Calculated properties

P substituting for Se (site 1 of 2) in SnPtS2Se2 (P3m1) (1 in 8) was studied in PBE (remark: doubtful: the moment doesn't fit the electron count, so bands are partly filled on this k-mesh), where its net spin magnetization integrated over the cell equals 0.778 μ_B and its maximum local spin moment equals 0.208 μ_B. Within PBEsol, a substitutional selenium impurity at the arsenic site in arsenopyrite (iron arsenide sulfide) (1/12 substitution) (remark: doubtful) is found to have a net spin magnetization integrated over the cell of 0.924 μ_B. A neutral P interstitial in wurtzite GaP (P63mc) (36-atom cell) was studied in PBEsol (remark: doubtful), where its net spin magnetization integrated over the cell equals 0.097 μ_B and its maximum local spin moment equals 0.014 μ_B. Neutral copper in an interstitial position in Ga2AlPAs2 (No. 156) (simulation box of 24 atoms) was studied in BLYP (remark: doubtful), where its net spin magnetization integrated over the cell equals 0.270 μ_B and its maximum local spin moment equals 0.058 μ_B. Neutral hydrogen in an interstitial position in BN (boron nitride) (No. 187) (simulation box of 36 atoms) was studied in rev-vdW-DF2 (remark: doubtful: the moment doesn't fit the electron count, so bands are partly filled on this k-mesh), where its net spin magnetization integrated over the cell equals 0.875 μ_B and its maximum local spin moment equals 0.068 μ_B. Within r2SCAN+rVV10, a substitutional tin impurity at the aluminum site in calcite-type aluminium orthoborate (1/8 substitution) is found to have a net spin magnetization integrated over the cell of 1 μ_B and a maximum local spin moment of 0.214 μ_B. A substitutional germanium impurity at the nitrogen site (site 1 of 2) in β-trisilicon tetranitride (1/16 substitution) was studied in r2SCAN (remark: doubtful: the moment doesn't fit the electron count, so bands are partly filled on this k-mesh), where its net spin magnetization integrated over the cell equals 0.500 μ_B and its maximum local spin moment equals 0.176 μ_B. Bi substituting for Se (site 4 of 5) in a sheet of Sn3SSe5 (1 in 15) was studied in r2SCAN (remark: doubtful: the moment doesn't fit the electron count, so bands are partly filled on this k-mesh), where its net spin magnetization integrated over the cell equals 0.778 μ_B and its maximum local spin moment equals 0.166 μ_B. Within HSE06, Br substituting for Se in Th2N2Se (I4/mmm) (1 in 5) (remark: doubtful) is found to have a net spin magnetization integrated over the cell of 0.258 μ_B and a maximum local spin moment of 0.016 μ_B. Within PBE, a neutral zinc-site vacancy in MgZnO2 (No. 156) ((0001)-oriented, in-plane biaxial strain of -1%, supercell size 36 atoms) is found to have a net spin magnetization integrated over the cell of 2 μ_B and a maximum local spin moment of 0.266 μ_B. A substitutional tantalum impurity at the titanium site (site 1 of 2) in Ti2Pt2GeSi (No. 115) (25% Ta doping, -0.75% biaxial strain in the (001) plane) was studied in PBEsol (remark: doubtful), where its net spin magnetization integrated over the cell equals 0.253 μ_B and its maximum local spin moment equals 0.072 μ_B. O substituting for F (site 3 of 3) in CdMg3F8 (C2/m) (12.5% O) was studied in r2SCAN, where its net spin magnetization integrated over the cell equals 1 μ_B. Within PBE, a substitutional magnesium impurity at the lithium site (site 1 of 2) in Li2TaNbO6 (No. 146) (1/8 substitution) (remark: doubtful) is found to have a net spin magnetization integrated over the cell of 0.229 μ_B and a maximum local spin moment of 0.046 μ_B. A substitutional fluorine impurity at the oxygen site (next to 3 Mg and 3 Zn) in Mg3ZnO4 (No. 166) (1/16 substitution) was studied in HSEsol (remark: doubtful), where its net spin magnetization integrated over the cell equals 0.500 μ_B and its maximum local spin moment equals 0.046 μ_B. A substitutional iron impurity at the manganese site in wolframite-type manganese(II) molybdate (1/4 substitution) was studied in PBE (remark: not the ground state; doubtful: the moment doesn't fit the electron count, so bands are partly filled on this k-mesh), where its net spin magnetization integrated over the cell equals 18.88 μ_B and its maximum local spin moment equals 4.127 μ_B. A neutral Zr vacancy in ZrO2 (Pca21) (24-atom cell) was studied in r2SCAN, where its net spin magnetization integrated over the cell equals 4 μ_B and its maximum local spin moment equals 0.880 μ_B. Neutral lithium in an interstitial position in LaTaO4 (lanthanum orthotantalate) (No. 15) (simulation box of 24 atoms) was studied in r2SCAN (remark: doubtful), where its net spin magnetization integrated over the cell equals 0.005 μ_B and its maximum local spin moment equals 0.003 μ_B. A substitutional iodine impurity at the sulfur site in Al2SeS (No. 187) (1/18 substitution) was studied in PBE+D3(BJ), where its net spin magnetization integrated over the cell equals 0.998 μ_B and its maximum local spin moment equals 0.012 μ_B. A neutral Br vacancy in a sheet of BaBrI (36-atom cell) was studied in PBEsol, where its net spin magnetization integrated over the cell equals 1 μ_B and its maximum local spin moment equals 0.023 μ_B. A substitutional nitrogen impurity at the oxygen site in Mg2ZrO4 (No. 122) (12.5% N-doped) was studied in r2SCAN+rVV10, where its net spin magnetization integrated over the cell equals 1 μ_B and its maximum local spin moment equals 0.556 μ_B. Within PBEsol+D3(BJ), a neutral Ge vacancy in alpha-quartz GeO2 (P3221) (27-atom cell) is found to have a net spin magnetization integrated over the cell of 4 μ_B and a maximum local spin moment of 0.997 μ_B. A substitutional zinc impurity at the gallium site (site 1 of 2) in InGaSe2 (No. 156) (1/8 substitution) was studied in LDA (remark: doubtful: the moment doesn't fit the electron count, so bands are partly filled on this k-mesh), where its net spin magnetization integrated over the cell equals 0.557 μ_B and its maximum local spin moment equals 0.029 μ_B. A neutral arsenic-site vacancy (site 1 of 2) in Al4SbAs3 (No. 111) ((001)-oriented, in-plane biaxial strain of +1.5%, supercell size 64 atoms) was studied in HSE06 (remark: doubtful), where its net spin magnetization integrated over the cell equals 1 μ_B. A neutral phosphorus-site vacancy (site 1 of 3) in In3P2As (No. 21) (simulation box of 24 atoms) was studied in HSEsol (remark: doubtful), where its net spin magnetization integrated over the cell equals 0.500 μ_B and its maximum local spin moment equals 0.056 μ_B. A neutral nitrogen-site vacancy in LiNO3 (lithium nitrate) (No. 167) (simulation box of 40 atoms) was studied in PBEsol, where its net spin magnetization integrated over the cell equals 1 μ_B and its maximum local spin moment equals 0.340 μ_B. Within LDA, a substitutional chlorine impurity at the selenium site in In2SeS (No. 187) (1/8 substitution) (remark: doubtful: the moment doesn't fit the electron count, so bands are partly filled on this k-mesh) is found to have a net spin magnetization integrated over the cell of 0.556 μ_B and a maximum local spin moment of 0.089 μ_B. Within HSE06, neutral lithium on the zinc site in Li4Zn4As3P (No. 215) (simulation box of 24 atoms) (remark: doubtful) is found to have a net spin magnetization integrated over the cell of 0.250 μ_B and a maximum local spin moment of 0.034 μ_B. A neutral scandium-site vacancy (site 2 of 2) in Sc2GaAlO6 (No. 146) (simulation box of 40 atoms) was studied in LDA, where its net spin magnetization integrated over the cell equals 3 μ_B and its maximum local spin moment equals 0.593 μ_B. Within r2SCAN+rVV10, a neutral scandium interstitial in Sc2O3 (scandium sesquioxide) (No. 167) (simulation box of 40 atoms) (remark: doubtful) is found to have a net spin magnetization integrated over the cell of 0.000 μ_B and a maximum local spin moment of 0.000 μ_B. A substitutional iron impurity at the zinc site (site 2 of 2) in MgZn3O4 (No. 121) (1/12 substitution) was studied in PBE (remark: doubtful: the moment doesn't fit the electron count, so bands are partly filled on this k-mesh), where its net spin magnetization integrated over the cell equals 4.224 μ_B and its maximum local spin moment equals 3.584 μ_B. A neutral tin-site vacancy (next to 4 Ge) in Sn2Ge7Si3 (No. 156) (simulation box of 36 atoms) was studied in PBE (remark: doubtful: the moment doesn't fit the electron count, so bands are partly filled on this k-mesh), where its net spin magnetization integrated over the cell equals 0.656 μ_B and its maximum local spin moment equals 0.092 μ_B. Within r2SCAN, a neutral Cu interstitial in Cr2F5 (C2/c) (28-atom cell) is found to have a net spin magnetization integrated over the cell of 29 μ_B and a maximum local spin moment of 3.067 μ_B.